H interstitial in an amorphous HfO2 stack sandwiched between TaN(001) electrodes, with 4.8 more O atoms per nm², 3.2 Å inside the electrode from interface 1, 8.0×10¹³ per cm² / GGA-PBEsol (remark: one site in one model; includes a wider rearrangement of the stack; not checked against measurements) / E_f at the electrode's E_F (H2 molecule reference) 0.68 eV
gas-phase reaction ZrCl3(OtBu) → ZrCl3(OH) + Me2C=CH2 / transition-state theory on ωB97M(2)//PBE0-D3(BJ) (remark: not checked against measurements) / log10 of the first-order rate coefficient at the high-pressure limit, in s⁻¹, at 200 °C -7.7 / log10 of the first-order rate coefficient at the high-pressure limit, in s⁻¹, at 300 °C -3.9 / log10 of the first-order rate coefficient at the high-pressure limit, in s⁻¹, at 400 °C -1.3